Calculated properties

## zinc-blende GaP (F-43m), Mg on Ga's site next to interstitial H, charge 0, Cs symmetry
HSE06 at r2SCAN's lattice results
remark: the cell may be too small
H-P bond distance at the defect in the 64-site cell with one k-point: 1.411 Å
Mg-H bond distance at the defect in the 64-site cell with one k-point: 1.924 Å